Simulation summary

[rev-vdW-DF2//r²SCAN+rVV10] (110)-oriented W with a (2×1) superstructure of O in threefold hollows (one O per two surface W atoms), reaction Ru(EtCp)2 → C14H17Ru* + H* (by C-H scission, on the surface's metal atoms; Ru(EtCp)2 = bis(ethylcyclopentadienyl)ruthenium) at a full inhibitor layer of (dimethylamino)trimethylsilane (bound by SiMe3(NMe2) → SiC3H9* + C2H6N*; 1.2 per nm²), 1.70 nm² cell (remark: not checked against measurements): transition-state energy (relative to the separated reactants) = 0.61 eV, activation barrier (from the adsorbed state) = 1.55 eV, shift of the transition-state energy by the inhibitor (inhibited less uninhibited surface, each at its best site) = 0.87 eV, reaction energy (from the separated reactants to the adsorbed products) = -0.07 eV
[rev-vdW-DF2//r²SCAN+rVV10] amorphous HfO₂ with 6.7 OH/nm², reaction O-[C4H12NSi]* + Hf(OiPr)4 → O-Hf(OiPr)3* + [C4H12NSi]OiPr (Hf(OiPr)4 = tetraisopropoxohafnium) at a full inhibitor layer of bis(dimethylamino)dimethylsilane (bound by SiMe2(NMe2)2 + H* → SiC4H12N* + C2H7N; 1.7 per nm²), 1.19 nm² cell (remark: not checked against measurements; one patch of a glass that a learned potential made): transition-state energy (relative to the separated reactants) = 1.25 eV, reaction energy (from the separated reactants to the adsorbed products) = -0.67 eV, reaction energy (from the separated reactants to the separated products) = -0.14 eV
[rev-vdW-DF2//r²SCAN+rVV10] bare Cu(111), reaction SiH2(NEt2)2 → C8H21N2Si* + H* (by C-H scission; SiH2(NEt2)2 = bis(diethylamino)silane) at a full inhibitor layer of butanethiol (bound by BuSH → C4H9S* + ½ H2; 6.1 per nm²), 1.48 nm² cell (remark: not checked against measurements; a surface atom is drawn up, over an unknown barrier; from a constrained structure, not a true saddle): transition-state energy (relative to the separated reactants) = 3.06 eV, activation barrier (from the adsorbed state) = 3.50 eV, shift of the transition-state energy by the inhibitor (inhibited less uninhibited surface, each at its best site) = 3.28 eV
[optB88-vdW//r²SCAN+rVV10] bare TiN(100), reaction Mo(CO)6 → Mo(CO)5* + CO* at a full inhibitor layer of butanal (bound by butanal → C4H7O* + ½ H2; 5.6 per nm²), 1.78 nm² cell (remark: not checked against measurements; from a constrained structure, not a true saddle): transition-state energy (relative to the separated reactants) = 1.36 eV, activation barrier (from the adsorbed state) = 2.10 eV, shift of the transition-state energy by the inhibitor (inhibited less uninhibited surface, each at its best site) = 2.17 eV
[ωB97M-V//r²SCAN+rVV10] amorphous SiO₂ with 4.1 OH/nm², reaction O-[C3H9Si]* + LaCp3 → O-La(C5H5)2* + [C3H9Si]C5H5 (LaCp3 = tris(cyclopentadienyl)lanthanum) at a full inhibitor layer of (dimethylamino)trimethylsilane (bound by SiMe3(NMe2) + H* → SiC3H9* + C2H7N; 2.8 per nm²), 1.45 nm² cell (remark: not checked against measurements; a higher saddle may lie on the way; from a constrained structure, not a true saddle; one patch of a glass that a learned potential made; the slab has a lower form; the true top may be higher): transition-state energy (relative to the separated reactants) = 1.42 eV
[optB88-vdW//r²SCAN+rVV10] bare Ru(0001) slab, reaction [C8H17S]* + HfCl4 → Cl* + [C8H17S]HfCl3 at a full inhibitor layer of 1-octanethiol (bound by OctSH → C8H17S* + ½ H2; 5.7 per nm²), less one molecule per cell,, 1.57 nm² cell (remark: not checked against measurements; from a constrained structure, not a true saddle; the products lie above the transition state; the reference layer relaxed to a lower form; the top may be a constrained point on the way into the layer): transition-state energy (relative to the separated reactants) = 0.57 eV
[HSE06-D3(BJ)//r²SCAN+rVV10] amorphous Al2O3 with 7.2 F per nm², reaction [C6H6N]H* + Hf(NMe2)4 → [C6H6N]Hf(NMe2)3* + HNMe2 (Hf(NMe2)4 = tetrakis(dimethylamido)hafnium) at a full inhibitor layer of aniline (bound by aniline → aniline*; 0.9 per nm²), 1.11 nm² cell (remark: not checked against measurements; an unconfirmed saddle; one patch of a glass that a learned potential made; the slab has a lower form): transition-state energy (relative to the separated reactants) = -1.00 eV, activation barrier (from the adsorbed state) = 0.50 eV
[rev-vdW-DF2//r²SCAN+rVV10] hydroxylated monoclinic ZrO2(-111), with 4.5 bridging OH per nm², carrying the product of O-H* + Ru(PhEt)(Et-chd) → O-Ru(PhEt)(Et-chd·H)*, reaction Ru(PhEt)(Et-chd·H)* + H2 → RuH(PhEt)(Et-chd·H)* + H* (with that H on an atom that held the fragment), 1.33 nm² cell (remark: not checked against measurements; a higher saddle may lie on the way; a lower path may exist; an unconfirmed saddle; the reference surface relaxed to a lower form; the surface rearranged as it relaxed): transition-state energy (relative to the separated reactants) = 0.95 eV